the second transition state in the aqueous cleavage of the Al-O bond of AlCl2(H2O)-OAl(OH)2(H2O) (a cluster model of Al2O3) by H3PO4, 3 further explicit waters, etchant at 1 mol/L, a path on which the metal first binds the new group; at this point: Al-O breaks | ωB97M-V/SMD//B3LYP-D4 | Wiberg bond order between the central Al and the leaving O 0.14 | intrinsic atomic orbital (IAO) charge on the Al center 1.21 e | IAO-derived partial atomic charge on the O being displaced -0.88 e